Simulation summary

| compound | symmetry | functional | result |
|---|---|---|---|
| Rb₂Au₂Cl₅ | P-1, #2 | rev-vdW-DF2 | volume 33.8 Å³ per atom |
| half-Heusler LiMgP | F-43m, #216 | r2SCAN | density 1.91 g/cm³; energy above competing phases 371 meV/atom |
| rhombohedral perovskite LaAlO₃ | - | LDA | depth of absorption at 30.4 nm by TDDFT 22.3 nm; depth of absorption at 58.4 nm by TDDFT 6.8 nm; reflectance at 30.4 nm by TDDFT 2.03 %; reflectance at 58.4 nm by TDDFT 9.9 % |
| Rh₄Sn₇ | I4mm, #107 | r2SCAN | volume 20.3 Å³ per atom |
| Li₂SnSe₃ | Cc, #9 | r²SCAN+rVV10 | theoretical least direct gap 1.68 eV |
| In2(CN2)3 | R-3c | HSE06 | theoretical least direct gap 3.37 eV |
| LuOAt | Pmmn, #59 | r²SCAN+D4 | density 8.27 g/cm³; energy above competing phases 60 meV/atom |
| CsCuO₂ | Cmcm, #63 | r2SCAN | energy of formation -1.14 eV per atom |